Simulation summary

## Ga3 Gd1 Pd2 (space group No. 191)
PBEsol results
magnetic moment: 1.17 Bohr magnetons per atom